Simulation summary

Ca substituting for Yb in Yb3Pd4 (R-3) (1 in 12) was studied in PBEsol, where its density of states within about 0.4 eV of the Fermi level equals 6.339 states/eV per atom. Within revTPSS, the Co-Mn compound CoMn (Pm-3m, cubic) is found to have a density of states within about 0.4 eV of the Fermi level of 0.792 states/eV per atom, a spin polarisation near the Fermi level of 75.83 % and a largest spin moment on one atom of 2.902 μB. A neutral vacancy on the W sublattice (site 3 of 4) in Ta-Nb-W compound Ta2NbW4 (Cm, monoclinic) (28-atom cell) was studied in rev-vdW-DF2, where its density of states within about 0.4 eV of the Fermi level equals 0.746 states/eV per atom. Within r²SCAN, the Ca-Ru-Ga compound Ca3Ru4Ga4 (I-43m, cubic) is found to have a density of states within about 0.4 eV of the Fermi level of 0.566 states/eV per atom. ordered Hf0.75Ti0.25N (Cmmm, orthorhombic) was studied in N12, where its density of states within about 0.4 eV of the Fermi level equals 0.385 states/eV per atom. ordered Ta2CSe0.5S1.5 (Pm, monoclinic) was studied in r2SCAN+D3(BJ), where its density of states within about 0.4 eV of the Fermi level equals 0.238 states/eV per atom and its energy of mixing from Ta2CS2 and Ta2CSe2 in the R-3m structure equals 0.559 meV/atom. manganese iron carbide (Mn3FeC4) (Pmm2, orthorhombic) was studied in r²SCAN, where its density of states within about 0.4 eV of the Fermi level equals 0.580 states/eV per atom, its spin polarisation near the Fermi level equals -9.50 %, its shear modulus (Hill average) equals 67.15 GPa, its Young's modulus (Hill average) equals 174.1 GPa, its largest spin moment on one atom equals 2.444 μB and its Poisson's ratio (Hill average) equals 0.296. the Sc-Pd-Ag compound ScPd14Ag (P4/mmm, tetragonal) was studied in r2SCAN+D3(BJ), where its density of states within about 0.4 eV of the Fermi level equals 1.111 states/eV per atom. Within MGGAC, the Pd-Au-In-Bi compound Pd10Au2InBi3 (Pmmm, orthorhombic) (remark: doubtful) is found to have a density of states within about 0.4 eV of the Fermi level of 0.523 states/eV per atom. Within HSE06, a neutral vacancy on the Sn sublattice (10-fold site) in Pt-Ni-Sn compound PtNi2Sn4 (R-3m, rhombohedral) (28-atom cell) is found to have a density of states within about 0.4 eV of the Fermi level of 0.306 states/eV per atom. A neutral vacancy on the Mn sublattice in Mn-Pd-In compound MnPd6In (P4/mmm, tetragonal) (32-atom cell) was studied in r2SCAN+rVV10, where its density of states within about 0.4 eV of the Fermi level equals 0.803 states/eV per atom, its spin polarisation near the Fermi level equals -8.85 %, its net spin moment of the cell equals 15.31 μB and its largest spin moment on one atom equals 4.217 μB. An As atom occupying a S lattice site (site 3 of 5) in NbW3S5Te3 (P3m1, trigonal) (1 in 15) was studied in vdW-DF2 (remark: doubtful), where its density of states within about 0.4 eV of the Fermi level equals 0.426 states/eV per atom. Within MS0, lithium iridium fluoride (LiIrF6) (R-3, rhombohedral) is found to have a density of states within about 0.4 eV of the Fermi level of 0.445 states/eV per atom, a spin polarisation near the Fermi level of -98.23 % and a largest spin moment on one atom of 1.281 μB. Within MS0, ZrPt2S2Te4 (P3m1, trigonal) is found to have a density of states within about 0.4 eV of the Fermi level of 0.392 states/eV per atom. vanadium niobium molybdenum oxide (VNbMo2O10) (P4mm, tetragonal) was studied in r²SCAN, where its density of states within about 0.4 eV of the Fermi level equals 0.257 states/eV per atom, its spin polarisation near the Fermi level equals -9.91 % and its largest spin moment on one atom equals 0.657 μB. An Al atom occupying a Ni lattice site in Mn-Ni compound Mn5Ni (P-62m, hexagonal) (16.7% Al) was studied in HSE12s (remark: doubtful: the cells may differ in a second way, such as a distortion that only some of them made, so their differences needn't come from the stated change), where its density of states within about 0.4 eV of the Fermi level equals 0.607 states/eV per atom. Mg2Rh (I4/mmm) was studied in HSE06, where its density of states within about 0.4 eV of the Fermi level equals 0.249 states/eV per atom. Within TASK, SrCaMnBiO6 (Cm, monoclinic) is found to have a density of states within about 0.4 eV of the Fermi level of 0.133 states/eV per atom, a spin polarisation near the Fermi level of -11.25 % and a largest spin moment on one atom of 3.334 μB. Sr2Ir2GaSi (P4mm) was studied in HSE06, where its density of states within about 0.4 eV of the Fermi level equals 0.403 states/eV per atom. Mg2RhAl3 (P63/mmc) was studied in r²SCAN, where its density of states within about 0.4 eV of the Fermi level equals 0.377 states/eV per atom. Within PBEsol, neutral antisite Ca on the Sb sublattice (5-fold site) in calcium magnesium palladium antimonide (Ca2MgPd4Sb3) (P-4m2, tetragonal) (30-atom cell) is found to have a density of states within about 0.4 eV of the Fermi level of 0.412 states/eV per atom. A Ni atom occupying a Ta lattice site in tantalum silicide (Ta2Si) (I4/mcm, tetragonal) (1 in 16) was studied in SOGGA11, where its density of states within about 0.4 eV of the Fermi level equals 0.588 states/eV per atom. Neutral interstitial B in Mg-Ni-Sn compound Mg14NiSn (P-6m2, hexagonal) (32-atom cell) was studied in rMS-RPBEl, where its density of states within about 0.4 eV of the Fermi level equals 0.377 states/eV per atom. Within PBEsol, a Mo atom occupying a Zr lattice site (13-fold site) in cobalt zirconium silicide (Co2Zr3Si4) (C2/m, monoclinic) (1 in 9) is found to have a density of states within about 0.4 eV of the Fermi level of 0.605 states/eV per atom.